Calculated properties

crystal, case, method, remark, Ea relative to separately adsorbed reactants [eV]
the reaction Mo(NH2)Cl5* + H* → Mo(NH2)Cl4* + HCl* on Mo/N-terminated β-Mo2N(001), -, r²SCAN+rVV10//rev-vdW-DF2, "the same calculation in rev-vdW-DF2 missed its lab check; may include the slab's own magnetism; a much lower path may exist; only an estimate, as no saddle converged", 1.41
reaction MoO2Br2* + Si* → MoO2Br* + SiBr* on Si-terminated Mo3Si(110) precovered with 17.7 Si per nm², 1.35 nm² cell, r²SCAN+rVV10//rev-vdW-DF2, "the same calculation in rev-vdW-DF2 missed its lab check on clean surfaces' barriers; the surface itself rearranges; an adsorbed state may be short-lived; the layer rearranges into a higher form than its reference, and a lower one may exist; the search may have missed a lower arrangement of the layer; a lower path, on which other bonds change too, may exist; a lower minimum lies just before the saddle", 0.35
the reaction Rh(hfac)(CO)2* + O* → Rh(CF3C(O)CC(CF3)O)(CO)2* + OH* on Rh(100), hfac: hexafluoroacetylacetonate, RPBE//rev-vdW-DF2, "the barrier may be too low, as DFT didn't follow the whole path", 1.24
reaction ZrCp2Cl2* + SiH3* → ZrCp2Cl* + SiH3Cl* on Si-terminated ZrSi2(021) (axes c < a < b), -, RPBE//rev-vdW-DF2, "the barrier may be far too high, as the path may not begin at the reactant's lowest pose", 1.40
CH2CH2I* + O* → CH2ICH* + OH* on W(110), -, rev-vdW-DF2, "this method missed its lab check; the path's real top is probably higher; only an estimate, as no saddle converged; the top lies below the separated reactants or products", 0.48
surface reaction Al(CH3)2(ads) + RuCl2(CO)3(ads) → Al(CH3)2Cl(ads) + RuCl(CO)3(ads) on Al/Ru-terminated RuAl(110), -, RPBE//rev-vdW-DF2, "the saddle is only one stage's, and another may be higher; the barrier may be too low, as DFT didn't follow the whole path; the barrier may be far too high, as the path may not begin at the reactant's lowest pose; DFT didn't follow the whole path", 2.49
the reaction NH3* + Cl* → NH2* + HCl* on Sc/Si-terminated ScSi(010) (axes c < a < b), -, optB88-vdW//rev-vdW-DF2, "the same calculation in rev-vdW-DF2 missed its lab check; freeing the products takes more than this barrier; the path's real top is probably higher; only an estimate, as no saddle converged; a reactant or product has no intact minimum", 1.82
surface reaction Mo(acetylacetonate)* + O* → Mo* + CH3C(O)2CHC(CH3)O* on Mo(111), acac: acetylacetonate, rev-vdW-DF2, "this method missed its lab check; the saddle is only one stage's, and another may be higher; DFT didn't follow the whole path", 1.72
reaction RhF6* + H* → RhF5* + HF* on Si-terminated MnP-type RhSi(011) (axes b < a < c) precovered with 12.6 H per nm², 1.58 nm² cell, r²SCAN+rVV10//rev-vdW-DF2, "the same calculation in rev-vdW-DF2 missed its lab check on clean surfaces' barriers; it may split as it lands; the layer rearranges into a higher form than its reference, and a lower one may exist; only an estimate, as no saddle converged", 1.47
Si3H8* + F* → SiH3SiH2SiH2* + HF* on the Si-terminated (10-11) surface of hexagonal MoSi2, -, rev-vdW-DF2, this method missed its lab check; the surface itself rearranges, 1.62
reaction HfCp2Cl2* + Si* → HfCp2Cl* + SiCl* on Si-terminated HfSi(210) (axes b < c < a), -, r²SCAN+rVV10//rev-vdW-DF2, "the same calculation in rev-vdW-DF2 missed its lab check; only an estimate, as no saddle converged", 0.77